(101)-oriented alpha-cristobalite SiO2 with a silanol number of 4.9 OH/nm2 (all single silanols), reaction O-SiH2(NEt2)* + NH3 → O-SiH(NH2)(NEt2)* + H2 (co-reactant's ligand exchange; following O-H* + SiH2(NEt2)2 → O-SiH2(NEt2)* + HNEt2; the grafted Si is bonded to one O of the surface), 1.63 nm² cell / transition-state theory on HSE06-D3(BJ)//r²SCAN+rVV10 with a ωB97M-V cluster correction (remark: r2SCAN+rVV10 missed its lab check on barriers; a higher saddle may lie on the way) / log10 of the rate constant of crossing the barrier in s⁻¹ (from the adsorbed state, 300 °C) -1.1 / log10 of the rate constant of crossing the barrier in s⁻¹ (from the adsorbed state, 400 °C) 0.8
non-crystalline Si3N4 with surface concentrations [NH2] = 4.3 nm⁻² and [NH] = 4.3 nm⁻², etch step (*N)3SiF + HF(g) + HF(g) → (*N)2SiF2 + *NH + HF(g) (HF breaking the Si-N back bond, with a second HF as the proton's relay), at the Si that starts bonded to F at 1.61, N at 1.74, N at 1.74 and N at 1.75 Å, whose 1.74 Å bond breaks, 1.16 nm² cell / transition-state theory on HSE06-D3(BJ)//r²SCAN+rVV10 (remark: r2SCAN+rVV10 missed its lab check on barriers; a barrierless path may exist; a higher saddle may lie on the way; a lower path may exist; a proton is already shared or passed in the adsorbed state; its edge-sharing tetrahedra may be unusually reactive; one patch of a glass that a learned potential made; one site of one small amorphous model; the surface is metastable, as it has a lower form) / log10 of the rate constant of crossing the barrier in s⁻¹ (from the adsorbed state, 25 °C) -27.0 / log10 of the rate constant of crossing the barrier in s⁻¹ (from the adsorbed state, 250 °C) -9.7 / log10 of the rate constant of crossing the barrier in s⁻¹ (from the adsorbed state, 600 °C) -0.5
(111) surface of germanium with every outermost atom terminated by a single hydrogen atom, etch step (*Ge)GeBr3 → *GeBr + GeBr2(g) (GeBr2 leaving), 1.25 nm² cell / transition-state theory on r²SCAN+rVV10 (remark: this method missed its lab check on barriers) / log10 of the rate constant of crossing the barrier in s⁻¹ (25 °C) -4.7 / log10 of the rate constant of crossing the barrier in s⁻¹ (250 °C) 2.8 / log10 of the rate constant of crossing the barrier in s⁻¹ (600 °C) 6.8